According to HSE06 ΔSCF on r2SCAN+rVV10 geometries, a surface O atom (bonded to 2 Hf, and to S of the adsorbate; accepting an H bond from O; 2.1 Å below the adsorbate-free surface's top heavy atom) beside adsorbed atomic S on amorphous HfO2 with 6.7 OH per nm² (coverage 0.84 per nm²) (remark: its lab check passed, but had no case like this; one small patch, and a learned potential made the glass; a bond of the surface opens) has an O 1s core-level binding energy (CLBE, from the surface's pre-adsorption vacuum level, aligned to one measured peak) of 536.02 eV and an O 1s relative binding energy (substrate line set to zero) of 1.68 eV.